{"compound": "bare monoclinic HfO2(001)", "system": "surface O atom (bonded to 4 Hf; 2.9 Å below the adsorbate-free surface's top heavy atom) beside intact adsorbed acetylacetone (enol), coverage 0.95 per nm²", "method": "r2SCAN+rVV10", "remark": "the surface is metastable, as it has a lower form; at best metastable, as a reacted form is lower; a bond of the surface opens", "shortest O–Hf bond length [Å]": 2.08, "longest O–Hf bond length [Å]": 2.69}